DFT results

r2SCAN meta-GGA run on monoclinic GeSiTi₂ in P2₁/m finished: density of states within about 0.4 eV of the Fermi energy = 0.417 states/eV per atom
DFT (PBE) run on monoclinic O₃Sc₂(100) surface in C2/m, 22.6 Å thick finished: EA = 2.5 eV